First-principles data

crystal, space group, system, theory, remark, result
monoclinic HfO2, -, "Si_Hf–W_Hf pair, net spin moment: 1 μB for charge +1, 2 μB for charge 0, metastable defect configuration for charge +1", DFT-HSE06, -, (1+/0) donor level above the valence band 3.35 eV; (1+/0) donor level below the conduction band 2.37 eV
Se-site-doped 2H-WSe2 (P63/mmc) with an atomic ratio Cl/(Se + Cl) of 1% (3.2×10²⁰ cm⁻³), -, "layered bulk crystal, periodic neutral dopants, pristine r2SCAN+rVV10 cell, no SOC", TASK on r²SCAN+rVV10 geometries, the same calculation in HSE06 missed its lab check, rigid-band conductivity effective mass of the pure host at the same free-electron density 0.573 m₀; unscreened free-carrier plasma energy from rigid filling of the undoped host's conduction bands to the same electron concentration 0.881 eV
CoSi, No. 198, "boron trapped by the silicon vacancy, B with 7 Co and 6 Si neighbors, incl. vacancy formation, μ_B from B2H6 with H2 released, μ_Si from pure Si", DFT-r2SCAN, not checked against measurements, energy of solution ΔE_sol (ZPE not included) 1.78 eV; ZPE-corrected solution energy 1.39 eV
the reaction 5 Ti(C6H6)2(g) + 3 SiH4(g) → Ti5Si3(s) + 10 C6H6(g) + 6 H2(g), -, -, rev-vdW-DF2, "this method missed its lab check, putting depositions too far uphill", reaction energy (electronic) -6.23 eV; Gibbs free energy of reaction at 200 °C and 1 bar partial pressure of each gas -11.00 eV; Gibbs free energy of reaction at 300 °C and 1 bar partial pressure of each gas -11.97 eV; Gibbs free energy of reaction at 400 °C and 1 bar partial pressure of each gas -12.95 eV
"CH2CCH2 on SiCl-precovered (8.6 nm⁻²) Ni-terminated δ-Ni2Si(100), b<a<c", -, periodic surface cell of 1.05 square nanometres, optB88-vdW//rev-vdW-DF2, the same calculation in rev-vdW-DF2 missed its lab check on clean surfaces; the layer has a lower arrangement that the search missed; it binds differently on the clean surface, change in adsorption energy relative to the clean surface (positive = weaker binding) 1.31 eV
bare Al(111), -, "B atom (in B2H5; bonded to 3 H and B, and to Al of the surface) of the adsorbed product of the step B2H6 → H* + B2H5* (B2H6 dissociates at its B-H bond), coverage 0.91 per nm²", PBEsol ΔSCF on r²SCAN+rVV10 geometries, not checked against measurements; the product may have lower forms, B 1s binding energy shift with respect to B bound to 4 H and another B in gaseous B2H6 (adsorbate-free surface's work function added) -3.51 eV
diamond cubic Si, -, "Au_Si–C_i pair, M_tot = 1 μ_B at q = 0, M_tot = 0 μ_B at q = -1", HISS, "the spin is unsure; the same atoms are lower as another defect; may be a broken-symmetry spin state; such barriers missed their lab check, and real ones can be far lower", Marcus barrier for electron capture in charge state 0 0.80 eV
pre-reaction complex of the gas-phase protolysis NbH3F2 + H2 → NbH4F + HF, -, total electron spin 0, PW6B95-D3(BJ)//ωB97X-D3(BJ), not checked against measurements, relative enthalpy ΔH at 298 K (isolated reactants taken as zero) -3.7 kJ/mol
O vacancy with added N near the interface of amorphous HfO2 on monolayer WS2, -, distance from interface 1 into the amorphous HfO2: 1.1 Å, HSE06+D3(BJ), one site in one model; the defect moves or rebonds away from this site; a lower structure may be missing; not checked against measurements, "binding energy E_b referenced to an isolated N atom, positive for a bound state, with the defect charge unchanged at +2 1.63 eV; E_b relative to an isolated N atom (positive if bound), E_F at the valence-band maximum of monolayer WS2 2.07 eV; ΔE_b (positive if bound) vs. a free N atom, E_F = (E_VBM + E_CBM)/2 of monolayer WS2 2.51 eV; energy released on binding a free N atom, Fermi level at the conduction band minimum of monolayer WS2 4.38 eV"
clean rutile SnO2(110), -, "ordered monolayer of the phosphonic acid C7H9O3P (R-PO(OH)2 → RPO3H* + H*, R = benzyl, H* on a surface anion), areal density 2.33 nm⁻², 1-molecule supercell", optB88-vdW on rev-vdW-DF2 geometries, "not checked against measurements; sensitive to the slab's thickness; protons moved, so the layer isn't quite the equation's product", "average reaction energy per adsorbate (uncoated surface and gas as reference, negative = favourable) -4.24 eV"
WO3, No. 14, Zn_W defect, DFT-r2SCAN, the spin is unsure, unpaired electron count at charge +1 1; unpaired electron count at charge -1 1; unpaired electron count at charge -2 0.0; unpaired electron count at charge -4 0.0
amorphous In-Ga mixed oxide with a molar In-to-Ga ratio of 1:5, -, "O atom (bonded to 3 Ga; 3.00 Å from the defect) at an O vacancy holding two H (charge +2; as one H on metal and a hydroxyl; the missing O was bonded to 3 Ga; nearest metals Ga at 1.8 Å, Ga at 2.1 Å, Ga at 2.1 Å, Ga at 3.1 Å and Ga at 3.6 Å)", DFT-r2SCAN, "not checked against measurements; a learned potential made the glass; without the cell's charged background, about 0.2 eV higher per unit of positive charge; with the core hole its sign may differ", initial-state O 1s core-level binding energy shift relative to the O average in the defect-free film -0.09 eV; change in the atom's initial-state O 1s binding energy on introducing the defect -0.08 eV
RhSi, Pnma, "I trapped at a vacancy of Rh, I next to 5 Rh and 5 Si, one Si atom moved from its own site to a site of Rh", DFT-r2SCAN, "not checked against measurements; the lowest interstitial has a host atom off its site, which may take a high barrier to reach; the small cell strains the interstitial, raising its energy", "binding energy E_b between the vacancy and the I interstitial (zero-point vibrations omitted, positive if binding is favourable) 2.72 eV; ZPE-corrected binding energy of interstitial iodine to the vacancy (positive for attraction) 2.72 eV"
β-Ga2O3, -, "F_O–In_Ga pair, defect charge +1, 6-fold Ga site (Ga–O 1.94–2.07 Å) and 3-fold O site (O–Ga 1.84–1.94 Å)", DFT-r2SCAN, such values missed their lab check, "O 1s XPS binding energy shift from the pristine host (initial-state approximation, one atom 4.4 Å away from the defect center) 0.46 eV"
short-circuited Pt(110)/ZrO2(001)/Pt(110) capacitor with a polar Pca2_1 film, -, "8 cation planes thick, fcc Pt strained to fit the film, abrupt single-domain model, polarization counted from cubic fluorite, polarized from bottom to top, with one O moved from the film's outermost layer into the electrode at the bottom interface, one per 80 Å², neutral cell, planes counted from the interface that the polarization points away from", r²SCAN+rVV10, not checked against measurements; the electrode is strained by up to 5.3%; an electrode reconstructed; the defect may be spread over several sites, local density of states at the Fermi energy in cation plane 1 0.032 per eV per cation; local density of states at the Fermi energy in cation plane 2 0.0022 per eV per cation; local density of states at the Fermi energy in cation plane 3 0.00015 per eV per cation; local density of states at the Fermi energy in cation plane 4 1.2e-05 per eV per cation; local density of states at the Fermi energy in cation plane 5 1.7e-05 per eV per cation; local density of states at the Fermi energy in cation plane 6 0.00024 per eV per cation
N abstraction from N2O* forming NO* and N* on Ir(111) functionalized with 3.1 acac per nm², -, "1.61 nm² cell, acac: acetylacetonate", harmonic transition-state theory on rev-vdW-DF2, "this method missed its lab check on clean surfaces' barriers; the layer has a lower arrangement that the search missed; the barrier may be far too high, as the path may not begin at the reactant's lowest pose; the search may have missed a lower arrangement of the layer", "log10 of the reactive sticking coefficient at 300 °C, neglecting site blocking by the layer -4.4"